monoclinic Mg₂CdSe₃ [Cc] / AMSET without the carriers' screening of phonons (r2SCAN's bands fitted to HSE06's, with spin-orbit coupling) / mobility of holes at 900 K by AMSET: 3 cm²/(V s) / peak power factor with holes at 900 K by AMSET: 5.9 μW/(cm K²) / Seebeck coefficient with 10¹⁹ holes per cm³ at 900 K by AMSET: 520 μV/K / peak figure of merit with holes at 900 K for an assumed lattice: 0.43 / mobility of holes at 900 K by AMSET along the second-best axis: 3 cm²/(V s) / rate at which polar phonons scatter holes in the pure crystal at 900 K: 425.7 per ps
orthorhombic iron diboride (FeB₂) [Pnma] / AMSET without the carriers' screening of phonons (r2SCAN's bands fitted to HSE06's, with spin-orbit coupling) / mobility of holes at 900 K by AMSET: 11 cm²/(V s) / peak power factor with holes at 900 K by AMSET: 97.1 μW/(cm K²) / Seebeck coefficient with 10¹⁹ holes per cm³ at 900 K by AMSET: 644 μV/K / peak figure of merit with holes at 900 K for an assumed lattice: 3.30 / mobility of holes at 900 K by AMSET along the second-best axis: 14 cm²/(V s) / rate at which polar phonons scatter holes in the pure crystal at 900 K: 64.8 per ps